DFT results

## hydroxylated α-Al2O3(0001), with 15.3 bridging OH per nm², Ta atom (in Cl4Ta; bonded to 4 Cl, and to 3 O of the surface) of the adsorbed product of the step O-H* + TaCl5 → O-TaCl4* + HCl, coverage 0.73 per nm²
r²SCAN+rVV10 results
remark: the product may have lower forms
d_min(Ta–Cl): 2.40 Å
longest Ta-Cl bond distance: 2.42 Å
shortest adsorbate–surface Ta–O distance: 1.89 Å
longest Ta–O bond length to the surface: 2.30 Å
height h above the top non-H atom of the adsorbate-free slab: 1.6 Å

## surface-hydroxylated m-HfO2(001) (7.6 OH_br/nm²), Ta atom (in Cl4Ta; bonded to 4 Cl, and to 2 O of the surface) of the adsorbed product of the step O-H* + TaCl5 → O-TaCl4* + HCl, coverage 0.95 per nm²
r²SCAN+rVV10 results
remark: the product may have lower forms
d_min(Ta–Cl): 2.30 Å
longest Ta-Cl bond distance: 2.47 Å
shortest adsorbate–surface Ta–O distance: 1.90 Å
longest Ta–O bond length to the surface: 2.02 Å
height h above the top non-H atom of the adsorbate-free slab: 1.5 Å